compound  case  theory  remark  result
HCOOH adsorbed on Mo(110) with a precoverage of 3.6 PF3 nm⁻²  in-plane cell area 1.12 nm²  optB88-vdW//rev-vdW-DF2  the same calculation in rev-vdW-DF2 missed its lab check on clean surfaces  E_ads (negative if bound) -1.89 eV; change in adsorption energy relative to the clean surface (positive = weaker binding) -0.16 eV
ZnEt2 adsorbed on bare tetragonal SrTiO3(001), TiO2-ended  coverage 0.83 per nm², intact  r2SCAN+rVV10  not checked against measurements; the real surface's reconstruction is left out; at best metastable, as a reacted form is lower in r2SCAN+rVV10  adsorption energy E_ads (negative = exothermic) -1.64 eV